When HfZr3Rh4 in P4/mmm is calculated with DFT (r2SCAN), the electronic density of states N(E_F) with SO coupling is 0.93 per eV per atom and the cohesive energy including spin-orbit coupling is 6.29 eV/atom.

When CuAg4 in No. 139 is calculated with DFT (r2SCAN), the CIELAB lightness L* is 95, the redness (a*) is 0.00, the CIELAB b* is 17 and the metric chroma C*_ab is 17.

When Ag14AuAl in No. 38 is calculated with DFT (r2SCAN), the calculated band gap in the presence of spin-orbit coupling is 0.00 eV.

We ran r2SCAN+rVV10 on Cs2SCl6 in No. 225 and found that its electron occupation of the 5p subshell per cesium atom is 6.0, its Cs 5p-band center vs. VBM (occupied states) is -6.00 eV, its electron occupation of the 3p subshell per sulfur atom is 3.1, its electron occupation of the 3p subshell per chlorine atom is 5.4 and its Cl 3p-band center vs. VBM (occupied states) is -1.54 eV.

When FrRu2O8 in R-3m is calculated with hybrid DFT (HSE06), the calculated bandgap E_g for a single spin orientation is 3.79 eV.

We ran DFT (r2SCAN) on Au4ZnIn in No. 74 and found that its absolute value of the nuclear quadrupole coupling constant of indium is 158 MHz and its highest nuclear quadrupole resonance frequency of indium is 26.1 MHz.

We ran DFT (r2SCAN) on ScNiIr in No. 74 and found that its electronic density of states N(E_F) with SO coupling is 0.89 per eV per atom and its cohesive energy including spin-orbit coupling is 5.72 eV/atom.

We ran DFT (r2SCAN) on V6FeCo in No. 200 and found that its average net Bader charge per V atom is 0.51 e, its average net Bader charge per Fe atom is -1.47 e and its average net Bader charge per Co atom is -1.61 e.

We ran r2SCAN+rVV10 on La4P2TeS in No. 10 and found that its absorptive part of the interband relative permittivity at 3 eV is 4.9 and its absorptive part of the interband relative permittivity at 5 eV is 8.1.

When Tm4Zr3O12 in No. 2 is calculated with DFT (r2SCAN), the hole effective mass at 16 degrees from the crystallographic a direction is 1.8 mₑ, the m* of holes at 16° from the normal to (001) is 3.5 mₑ and the effective mass of holes at 16° to the b-axis is 6.5 mₑ.

When SrAg2O3 in No. 59 is calculated with DFT (r2SCAN), the second-order elastic constant C44 is 19.1 GPa, the second-order elastic constant C55 is 17.5 GPa and the second-order elastic constant C66 is 36.2 GPa.

When KNaS2O7 in No. 2 is calculated with DFT (r2SCAN), the ΔE(VB1–VB2) is 0.00 eV.

We ran DFT (r2SCAN) on Sc4AuSnO in No. 63 and found that its electron occupation of the 3d subshell per scandium atom is 1.8, its centre of gravity of the occupied Sc 3d states with respect to the Fermi energy is -2.03 eV, its electron occupation of the 5d subshell per gold atom is 9.5, its centre of gravity of the occupied Au 5d states with respect to the Fermi energy is -4.97 eV, its electron occupation of the 5s subshell per tin atom is 1.4 and its centre of gravity of the occupied Sn 5s states with respect to the Fermi energy is -7.86 eV.

When CaCuSn3 in No. 65 is calculated with DFT (r2SCAN), the calcium electric field gradient (V_zz) is -0.53 ×10²¹ V/m², the calcium electric field gradient (EFG) asymmetry parameter is 0.32, the absolute value of the nuclear quadrupole coupling constant of calcium is 0.528 MHz, the highest nuclear quadrupole resonance frequency of calcium is 0.112 MHz, the copper electric field gradient (V_zz) is -1.89 ×10²¹ V/m² and the copper electric field gradient (EFG) asymmetry parameter is 0.35.

When CuSeS in No. 31 is calculated with DFT (r2SCAN), the ρ × λ (worst axis) is 15.8 ×10⁻¹⁶ Ω m².

When TbHP4O12 in No. 14 is calculated with DFT (r2SCAN), the B_0 is 37 GPa.

When Y5CuTe4 in No. 87 is calculated with r2SCAN+rVV10, the electronic density of states N(E_F) with SO coupling is 0.32 per eV per atom.

We ran DFT (r2SCAN) on Hf5Rh2In4 in No. 55 and found that its electron occupation of the 5p subshell per indium atom is 2.3 and its centre of gravity of the occupied In 5p states with respect to the Fermi energy is -3.20 eV.

When TaWMo2 in Immm is calculated with DFT (r2SCAN), the CIELAB lightness L* is 80, the redness (a*) is 2, the CIELAB b* is -1 and the metric chroma C*_ab is 2.

When Ti4VSiSb2 in No. 140 is calculated with DFT (r2SCAN), the titanium 3d density of states at the Fermi energy per eV per titanium atom is 1.19, the vanadium 3d density of states at the Fermi energy per eV per vanadium atom is 0.97, the silicon 3p density of states at the Fermi energy per eV per silicon atom is 0.061, the antimony 5s density of states at the Fermi energy per eV per antimony atom is 0.011 and the antimony 5p density of states at the Fermi energy per eV per antimony atom is 0.091.

We ran DFT (r2SCAN) on La3ZnGa3 in C2/m and found that its magnetic moment per atom is 0.05 μ_B/atom.

When Na2CuZnF6 in No. 14 is calculated with DFT (r2SCAN), the effective mass of electrons at an angle of 3° to the crystallographic c axis is 7.6 mₑ, the effective electron mass in the b direction is 8.5 mₑ and the electron eff. mass (3° off the (100) normal) is 13 mₑ.

When Cs3Ga3V4O16 in No. 2 is calculated with DFT (r2SCAN), the ΔE(VB1–VB2) is 0.13 eV.

We ran DFT (r2SCAN) on ScHfIn in No. 107 and found that its calculated band gap in the presence of spin-orbit coupling is 0.00 eV.